With r²SCAN-D4//PBE0-D3(BJ), we obtain for the gas-phase reaction Al(OiPr)3 + NH3 → Al(NH2)(OiPr)2 + iPrOH (remark: not checked against measurements) a reaction enthalpy at 298 K of 49.0 kJ/mol.
With CCSD(T)//PBE0-D3(BJ), we obtain for the gas-phase reaction RhI3 + H2 → RhHI2 + HI (remark: not checked against measurements; a ground state's spin is unsure) a reaction enthalpy at 298 K of 49.0 kJ/mol.
Calculations on the gas-phase reaction Si(CH3)3(N(CH3)2) + Si(CH3)(OSiH3)3 → Si(CH3)4 + Si(OSiH3)3(N(CH3)2) (second reactant: a molecular model of a methyl; surface modeled: a low-k organosilicate) with r²SCAN-D4//ωB97X-D3(BJ) (remark: not checked against measurements) yield an enthalpy of reaction at 298 K of -9.0 kJ/mol.
Calculations on the gas-phase reaction Rh(Me-amd)(CO)2 → Rh(Me-amd)(CO) + CO (Me-amd: N,N'-dimethylacetamidinate) with CCSD(T)//PBE0-D3(BJ) (remark: not checked against measurements) yield a reaction enthalpy at 298 K of 214.1 kJ/mol.
Calculations on the gas-phase reaction CHCCHCCHCHO → CHCCHCCH + HCO with ωB97M-V//PBE0-D3(BJ) (remark: not checked against measurements) yield a reaction enthalpy at 298 K of 295.1 kJ/mol.
With r²SCAN-D4//PBE0-D3(BJ), we obtain for the gas-phase reaction InH2Br → InH + HBr (remark: not checked against measurements) a reaction enthalpy at 298 K of 154.7 kJ/mol.
Calculations on the gas-phase reaction TeH(tBu) → TeH2 + Me2C=CH2 with r²SCAN-D4//PBE0-D3(BJ) (remark: not checked against measurements) yield a reaction enthalpy at 298 K of 79.0 kJ/mol.
Calculations on TiF4 + SiH2 → Ti(SiH2F)F3 (insertion, gas phase) with PW6B95-D3(BJ)//ωB97X-D3(BJ) (remark: the same calculation in ωB97M-V missed its lab check on transition metals' reaction enthalpies) yield an enthalpy of reaction at 298 K of -156.3 kJ/mol.
Calculations on the gas-phase silylation NbF5 + SiHCl3 → Nb(SiCl3)F4 + HF with PBE0-D3(BJ)//ωB97X-D3(BJ) (remark: not checked against measurements) yield an enthalpy of reaction at 298 K of 147.7 kJ/mol.
Calculations on the gas-phase reaction NiF2 → NiF + F with ωB97M-V//PBE0-D3(BJ) (remark: the program warned about an electronic state) yield a reaction enthalpy at 298 K of 484.6 kJ/mol.
Calculations on the gas-phase reaction ZrCp(NMe2)3 → ZrCpH(NMe2)2 + MeN=CH2 with ωB97M(2)//PBE0-D3(BJ) (remark: not checked against measurements) yield a reaction enthalpy at 298 K of 179.6 kJ/mol.
With CCSD(T)//PBE0-D3(BJ), we obtain for the gas-phase reaction MoO2F2 + SiH4 → MoO2HF + SiH3F (remark: not checked against measurements) a reaction enthalpy at 298 K of -5.9 kJ/mol.
Calculations on the gas-phase reaction AlH2(NEtMe) → AlH3 + MeN=CHMe with PBE0-D3(BJ) (remark: not checked against measurements) yield a reaction enthalpy at 298 K of 176.8 kJ/mol and a reaction entropy ΔSr (298 K, 1 bar) of 147 J/(mol K).
With r²SCAN-D4//PBE0-D3(BJ), we obtain for the gas-phase reaction GaH2Br → GaH + HBr (remark: not checked against measurements) a reaction enthalpy at 298 K of 210.0 kJ/mol.
Calculations on the gas-phase reaction Zn(C2H5)(hfac) → ZnH(hfac) + C2H4 (hfac: hexafluoroacetylacetonate) with PBE0-D3(BJ) (remark: the same calculation in ωB97M-V missed its lab check) yield a reaction enthalpy at 298 K of 115.0 kJ/mol and a reaction entropy ΔS at T = 298 K and p = 1 bar of 144 J/(mol K).
Calculations on the gas-phase protolysis ScCl3 + HCOOH → Sc(HCOO)Cl2 + HCl with ωB97M-V//ωB97X-D3(BJ) (remark: this method missed its lab check on transition metals' reaction enthalpies) yield an enthalpy of reaction at 298 K of -58.8 kJ/mol, a reaction Gibbs free energy (T = 100 °C, p = 1 bar) of -49.5 kJ/mol, a reaction Gibbs free energy (T = 200 °C, p = 1 bar) of -47.2 kJ/mol, a reaction Gibbs free energy (T = 300 °C, p = 1 bar) of -45.1 kJ/mol and a reaction Gibbs free energy (T = 400 °C, p = 1 bar) of -43.1 kJ/mol.
Calculations on the gas-phase reaction Zn(NEt2)2 + HF → ZnF(NEt2) + HNEt2 with PBE0-D3(BJ) (remark: not checked against measurements) yield a reaction enthalpy at 298 K of -48.3 kJ/mol and a reaction entropy ΔSr (298 K, 1 bar) of 45 J/(mol K).
With RPBE//PBE0-D3(BJ), we obtain for the gas-phase reaction RuCp2 → RuCp + Cp (remark: not checked against measurements) a reaction enthalpy at 298 K of 505.7 kJ/mol.
With r²SCAN+rVV10//PBE0-D3(BJ), we obtain for the gas-phase reaction AlFI2 → AlFI + I (remark: not checked against measurements) a reaction enthalpy at 298 K of 318.7 kJ/mol.
With ωB97M-V//ωB97X-D3(BJ), we obtain for the ligand redistribution MoO2I2(g) + Al(CH3)3(g) → MoO2(CH3)I(g) + Al(CH3)2I(g) (remark: not checked against measurements) an enthalpy of reaction at 298 K of -40.3 kJ/mol, a reaction Gibbs free energy (T = 100 °C, p = 1 bar) of -45.5 kJ/mol, a reaction Gibbs free energy (T = 200 °C, p = 1 bar) of -47.4 kJ/mol, a reaction Gibbs free energy (T = 300 °C, p = 1 bar) of -49.3 kJ/mol and a reaction Gibbs free energy (T = 400 °C, p = 1 bar) of -51.4 kJ/mol.
With r²SCAN-D4//PBE0-D3(BJ), we obtain for the gas-phase reaction SiH3(NiPr2) + H2O → SiH2(NiPr2)(OH) + H2 a reaction enthalpy at 298 K of -101.0 kJ/mol.
With CCSD(T)//ωB97X-D3(BJ), we obtain for the gas-phase reaction BCl3 + (CH3)2NNH2 → BCl2NHN(CH3)2 + HCl an enthalpy of reaction at 298 K of -58.6 kJ/mol.
Calculations on the oxidative addition reaction RhCl(CO)2 + SiH2Cl2 → Rh(SiH2Cl)Cl2(CO)2 in the gas phase with PBE0-D3(BJ)//ωB97X-D3(BJ) (remark: the same calculation in ωB97M-V missed its lab check on transition metals' reaction enthalpies) yield an enthalpy of reaction at 298 K of -39.2 kJ/mol.
With ωB97M-V//ωB97X-D3(BJ), we obtain for the oxidative addition reaction RhCl(CO)2 + CH3CH2I → Rh(C2H5)ClI(CO)2 in the gas phase (remark: this method missed its lab check on transition metals' reaction enthalpies) an enthalpy of reaction at 298 K of -76.3 kJ/mol, a reaction Gibbs free energy (T = 100 °C, p = 1 bar) of -11.3 kJ/mol, a reaction Gibbs free energy (T = 200 °C, p = 1 bar) of 6.8 kJ/mol, a reaction Gibbs free energy (T = 300 °C, p = 1 bar) of 24.9 kJ/mol and a reaction Gibbs free energy (T = 400 °C, p = 1 bar) of 42.8 kJ/mol.